Q: What does rev-vdW-DF2 give for the reaction Mo(Cp)* → Mo(cyclo[CCHCHCHCH])* + H* on Si-terminated hexagonal MoSi2(10-11)?
A: The C-H bond length in the transition state (breaking bond) is 1.45 angstrom, the ν<sub>imag</sub> of the transition state (magnitude, slab frozen) is 1458 cm-1, the transition-state net Bader charge of the adsorbate is -0.27 e and the zero-point energy correction to the forward activation energy is -0.19 eV.

Task: estimate the rev-vdW-DF2 result for the reaction Cu(dmap)2* → Cu(CH3N(CH3)CH2C(CH3)O)(dmap)* + H* on Al-terminated θ-CuAl2(001) precovered with 21.9 Cu per nm² (1.83 nm² cell, dmap: 1-dimethylamino-2-propoxide) (remark: the layer has a lower arrangement that the search missed; the barrier may be far too high, as the path may not begin at the reactant's lowest pose; the surface itself rearranges; the layer rearranges into a lower form than its reference; the layer is metastable).
Answer: C-H bond length in the transition state (breaking bond) 1.69 angstrom, ν<sub>imag</sub> of the transition state (magnitude, slab frozen) 610 cm-1, transition-state net Bader charge of the adsorbate -0.58 e and zero-point energy correction to the forward activation energy -0.21 eV

Q: What does rev-vdW-DF2 give for the reaction RhCp(CO)2* → Rh(cyclo[CCHCHCHCH])(CO)2* + H* on Rh(111) precovered with 5.7 CO per nm² (1.57 nm² cell) (remark: the barrier may be too high, as the path starts above the reactants' lowest state)?
A: The C-H bond length in the transition state (breaking bond) is 1.63 angstrom, the ν<sub>imag</sub> of the transition state (magnitude, slab frozen) is 686 cm-1, the transition-state net Bader charge of the adsorbate is -0.15 e and the zero-point energy correction to the forward activation energy is -0.24 eV.

Task: estimate the rev-vdW-DF2 result for the reaction CH3C(CH3)C(CH3)CH3* → CH3C(CH2)C(CH3)CH3* + H* on Ru(10-15).
Answer: C-H bond length in the transition state (breaking bond) 1.40 angstrom, ν<sub>imag</sub> of the transition state (magnitude, slab frozen) 684 cm-1, transition-state net Bader charge of the adsorbate -0.22 e and zero-point energy correction to the forward activation energy -0.09 eV

Q: What does rev-vdW-DF2 give for the reaction (Cp)* → cyclo[CCHCHCHCH]* + H* on Si-terminated C54-TiSi2(111)?
A: The C-H bond length in the transition state (breaking bond) is 1.56 angstrom, the ν<sub>imag</sub> of the transition state (magnitude, slab frozen) is 964 cm-1, the transition-state net Bader charge of the adsorbate is -1.10 e and the zero-point energy correction to the forward activation energy is -0.21 eV.

Q: What does rev-vdW-DF2 give for Ti(CH<sub>3</sub>CH(CH<sub>2</sub>)CH<sub>3</sub>)(CH<sub>3</sub>)Cl<sub>2</sub>(ad) → Ti(CH<sub>3</sub>C(CH<sub>2</sub>)CH<sub>3</sub>)(CH<sub>3</sub>)Cl<sub>2</sub>(ad) + H(ad) (Al<sub>3</sub>Ti(110) slab, Al termination) (remark: further bonds break past the saddle)?
A: The C-H bond length in the transition state (breaking bond) is 1.52 angstrom, the ν<sub>imag</sub> of the transition state (magnitude, slab frozen) is 492 cm-1, the transition-state net Bader charge of the adsorbate is -1.54 e and the zero-point energy correction to the forward activation energy is -0.13 eV.

Q: What does rev-vdW-DF2 give for the step c-[CH<sub>2</sub>CH<sub>2</sub>CHCHCH](ad) → CpH(ad) + H(ad) on the (111) facet of Ir?
A: The C-H bond length in the transition state (breaking bond) is 1.46 angstrom, the ν<sub>imag</sub> of the transition state (magnitude, slab frozen) is 696 cm-1, the transition-state net Bader charge of the adsorbate is -0.01 e and the zero-point energy correction to the forward activation energy is -0.13 eV.

Q: What does rev-vdW-DF2 give for the reaction CH3CH2CH* → CH3CH2C* + H* on Co(0001)?
A: The C-H bond length in the transition state (breaking bond) is 1.50 angstrom, the ν<sub>imag</sub> of the transition state (magnitude, slab frozen) is 613 cm-1, the transition-state net Bader charge of the adsorbate is -0.42 e and the zero-point energy correction to the forward activation energy is -0.08 eV.